Computed values

AlN (P63mc), ordered substitutional alloy with Sn occupying 1/8 of the Al sites, wurtzite structure, neutral Al7SnN8 cell of symmetry P3m1, in tension along [0001], other stresses relaxed; r2SCAN (remark: run without spin, though a magnetic state lies lower at the highest stress); separation of the aluminum–nitrogen neighbours most extended by the load at 0% applied tensile strain 1.948 Å; separation of the aluminum–nitrogen neighbours most extended by the load at 1% applied tensile strain 1.962 Å; separation of the aluminum–nitrogen neighbours most extended by the load at 2.5% applied tensile strain 1.985 Å; separation of the aluminum–nitrogen neighbours most extended by the load at 5% applied tensile strain 2.033 Å; separation of the aluminum–nitrogen neighbours most extended by the load at 7.5% applied tensile strain 2.101 Å; separation of the aluminum–nitrogen neighbours most extended by the load at 10% applied tensile strain 2.186 Å